Within r²SCAN + spin-orbit coupling, electron carriers in NO3Br (bromine nitrate) (#19) is found to have a Seebeck coefficient (1e+18 cm⁻³ doping, 600 K) of -740 μV/K, a Seebeck coefficient (1e+19 cm⁻³ doping, 600 K) of -542 μV/K, a Seebeck coefficient (1e+20 cm⁻³ doping, 600 K) of -345 μV/K and a Seebeck coefficient (1e+21 cm⁻³ doping, 600 K) of -162 μV/K.
Electron carriers in Sc6TeO12 (#148) was studied in r²SCAN + spin-orbit coupling, where its Seebeck coefficient (1e+18 cm⁻³ doping, 600 K) equals -720 μV/K, its Seebeck coefficient (1e+19 cm⁻³ doping, 600 K) equals -522 μV/K, its Seebeck coefficient (1e+20 cm⁻³ doping, 600 K) equals -325 μV/K and its Seebeck coefficient (1e+21 cm⁻³ doping, 600 K) equals -140 μV/K.
Within r²SCAN + spin-orbit coupling, holes in Ge5Te4Se (I4/mmm) (remark: The undoped crystal's own electrons and holes change the coefficient by 10 μV/K or more up to 10¹⁸ per cm³ at 300 K, up to 10¹⁹ at 600 K and up to 10²⁰ at 900 K, and the second set's often at heavier doping and lower temperature too. Those values hang on the gap, and on giving electrons and holes the same relaxation time. r2SCAN usually makes a gap too narrow. HSE06 gives these bands a gap of 0.25 eV) is found to have a Seebeck coefficient (1e+18 cm⁻³ doping, 600 K) of 106 μV/K, a Seebeck coefficient (1e+19 cm⁻³ doping, 600 K) of 143 μV/K, a Seebeck coefficient (1e+20 cm⁻³ doping, 600 K) of 157 μV/K and a Seebeck coefficient (1e+21 cm⁻³ doping, 600 K) of 62 μV/K.
Within HSE06 + spin-orbit coupling, holes in Na5GaGe2 (P21/m) is found to have a Seebeck coefficient (1e+18 cm⁻³ doping, 600 K) of -59 μV/K, a Seebeck coefficient (1e+19 cm⁻³ doping, 600 K) of 439 μV/K, a Seebeck coefficient (1e+20 cm⁻³ doping, 600 K) of 285 μV/K and a Seebeck coefficient (1e+21 cm⁻³ doping, 600 K) of 132 μV/K.